{"formula": "CaRh2Al2", "sg": "P4/mbm", "xc": "r2SCAN meta-GGA", "average DOS within approximately ±0.2 eV of the Fermi level [states/eV per atom]": 0.290}
{"formula": "Y5Cu4Ga", "sg": "P4/mmm", "case": "(110) slab, d_slab = 4.9 Å", "xc": "HSE06 hybrid DFT", "remark": "doubtful", "average DOS within approximately ±0.2 eV of the Fermi level [states/eV per atom]": 0.808}
{"formula": "NbRuCo", "sg": "P63/mmc", "xc": "HISS", "average DOS within approximately ±0.2 eV of the Fermi level [states/eV per atom]": 0.417}
{"formula": "fluorite-type PtAl2", "case": "(311) slab, d_slab = 14.2 Å", "xc": "DFT-LDA", "average DOS within approximately ±0.2 eV of the Fermi level [states/eV per atom]": 0.436}
{"formula": "TiTa2Nb2", "sg": "C2/m", "case": "(100) slab, d_slab = 20.0 Å", "xc": "SG4", "average DOS within approximately ±0.2 eV of the Fermi level [states/eV per atom]": 1.450}
{"formula": "CrNi5", "sg": "P-62m", "case": "(10-10) surface, 7.4 Å film", "xc": "GGA-PBEsol", "average DOS within approximately ±0.2 eV of the Fermi level [states/eV per atom]": 1.552, "spin polarisation in the vicinity of the Fermi level [%]": 8.77, "maximum local spin moment [μB]": 0.808}
{"formula": "CaPdAuGa2", "sg": "P4/nmm", "case": "(100) slab, d_slab = 6.3 Å", "xc": "r2SCAN meta-GGA", "remark": "doubtful", "average DOS within approximately ±0.2 eV of the Fermi level [states/eV per atom]": 0.426}
{"formula": "CaY2Te3", "case": "slab model of the (010) surface, approximately 9 Å thick, with Mg on the outermost Ca sites", "xc": "DFT-LDA", "average DOS within approximately ±0.2 eV of the Fermi level [states/eV per atom]": 0.598}